Computed values

formula; space group; system; functional; remark; result
Mo₂RhC; P6₃/mmc; -; r2SCAN; -; density of states within about 0.2 eV of the Fermi level 0.707 states/eV per atom
CoMn₃Ni₄; P4/mmm; +2.4% [110] uniaxial strain; PBEsol; not the ground state; "density of states within about 0.2 eV of the Fermi level 1.332 states/eV per atom; spin polarisation near the Fermi level 12.31 %; largest spin moment on one atom 1.783 μB; energy relative to the unstrained cell 3.445 meV/atom; uniaxial stress, positive in tension 4.361 GPa"
ZnIn₂; I4/mcm; -; r2SCAN+SOC; -; density of states within about 0.2 eV of the Fermi level 0.352 states/eV per atom
LaCu2Al3; P6/mmm; -; r2SCAN; -; density of states within about 0.2 eV of the Fermi level 0.276 states/eV per atom
YW₂Si₂C; P4/mmm; -; rSCAN; -; density of states within about 0.2 eV of the Fermi level 0.382 states/eV per atom
CaYPd4Ga2; P-6m2; -; r2SCAN; -; density of states within about 0.2 eV of the Fermi level 0.479 states/eV per atom
ZrSn₂Ga; I4/mmm; -; HSEsol; -; "density of states within about 0.2 eV of the Fermi level 0.629 states/eV per atom; mean Fermi velocity 5.022 10⁵ m/s; elastic constant C11 106.1 GPa; elastic constant C12 110.0 GPa; elastic constant C13 70.85 GPa; elastic constant C33 122.3 GPa"
Mo₃Al₅; Cmmm; cell parameters taken from Ta₃Al₅; LDA; -; density of states within about 0.2 eV of the Fermi level 0.780 states/eV per atom
Ta4ZnAlN2; P-6m2; on the lattice of V4ZnAlN2; r2SCAN; -; density of states within about 0.2 eV of the Fermi level 0.379 states/eV per atom
MoSi2; P4/mmm; -; MS2; -; "density of states within about 0.2 eV of the Fermi level 0.502 states/eV per atom; mean Fermi velocity 3.195 10⁵ m/s"
PdCu₅; P6̄2m; cell parameters taken from PdZn₅; HSE03; -; density of states within about 0.2 eV of the Fermi level 0.276 states/eV per atom
SnSiC₃; R3̄m; cell parameters taken from GeSiC₃; rVV10; -; density of states within about 0.2 eV of the Fermi level 0.120 states/eV per atom
Ti₃N; R3̄c; -; HISS; -; density of states within about 0.2 eV of the Fermi level 0.476 states/eV per atom
Ir₃Zn; P6̄m2; -; HSE06; -; "density of states within about 0.2 eV of the Fermi level 0.687 states/eV per atom; mean Fermi velocity 4.991 10⁵ m/s"
CaZnSn; P6₃/mmc; -; r2SCAN-L; -; density of states within about 0.2 eV of the Fermi level 0.169 states/eV per atom
TaNb₂WP₄; Pmm2; -; optB86b-vdW; -; density of states within about 0.2 eV of the Fermi level 0.413 states/eV per atom
Ca₂AuCu₃; Cm; cell parameters taken from Ca₂AuZn₃; r2SCAN+SOC; -; density of states within about 0.2 eV of the Fermi level 0.383 states/eV per atom
Lu2TeS; R-3m; -; HSE06; -; "density of states within about 0.2 eV of the Fermi level 0.229 states/eV per atom; mean Fermi velocity 4.175 10⁵ m/s"
Mo2AlC; R-3m; -; r2SCAN+SOC; -; "density of states within about 0.2 eV of the Fermi level 1.038 states/eV per atom; mean Fermi velocity 3.060 10⁵ m/s"
Ga₃NPAs; P3m1; at a pressure of 10 GPa; r2SCAN; -; density of states within about 0.2 eV of the Fermi level 0.061 states/eV per atom
Rh2PtIn; P4/mmm; -; r2SCAN+SOC; -; "density of states within about 0.2 eV of the Fermi level 0.741 states/eV per atom; mean Fermi velocity 4.146 10⁵ m/s"
VB₂; R3̄m; -1.6% [0001] uniaxial strain; vdW-DF3-opt1; -; density of states within about 0.2 eV of the Fermi level 0.192 states/eV per atom
Ti4CN3; Pmmm; -; optB88-vdW; -; density of states within about 0.2 eV of the Fermi level 0.412 states/eV per atom
HfAg₅; P4/mmm; -; HISS; -; density of states within about 0.2 eV of the Fermi level 0.447 states/eV per atom
Hf₂Ru₆B; Fm3̄m; cell parameters taken from Nb₂Ru₆B; SCAN+rVV10; -; density of states within about 0.2 eV of the Fermi level 1.050 states/eV per atom
HfZrSe₃Te; P3m1; biaxially strained by +1% in the (0001) plane; r2SCAN+rVV10; -; "density of states within about 0.2 eV of the Fermi level 0.115 states/eV per atom; energy relative to the unstrained cell 2.055 meV/atom; mean in-plane stress, positive in tension 1.207 GPa"
CdZrNi₂; P4/mmm; -; WC; -; "density of states within about 0.2 eV of the Fermi level 0.707 states/eV per atom; mean Fermi velocity 3.879 10⁵ m/s"
TiRhGe; P6₃/mmc; -; HSE06; -; "density of states within about 0.2 eV of the Fermi level 0.392 states/eV per atom; shear modulus (Hill average) 65.90 GPa; Young's modulus (Hill average) 177.8 GPa; elastic constant C11 345.4 GPa; elastic constant C12 162.0 GPa; elastic constant C13 124.9 GPa"
Pd₄S; P4̄2₁c; -1% [110] uniaxial strain; TASK; -; density of states within about 0.2 eV of the Fermi level 0.477 states/eV per atom
Mo2Al3; C2/m; -; MS-PBEl; -; density of states within about 0.2 eV of the Fermi level 0.638 states/eV per atom
Ta₂CrIr; P4/mmm; biaxially strained by -3.6% in the (001) plane; HSE06; -; "density of states within about 0.2 eV of the Fermi level 0.346 states/eV per atom; mean Fermi velocity 4.855 10⁵ m/s"
LaZn2HgSi; I4mm; -; LDA; -; density of states within about 0.2 eV of the Fermi level 0.264 states/eV per atom